MnCaOS (Pmmm, orthorhombic)
functional: MACE-MPA-0 (machine-learned potential)
frequency of the lowest Γ-point optical mode (negative values denote imaginary frequencies): -177.3 cm-1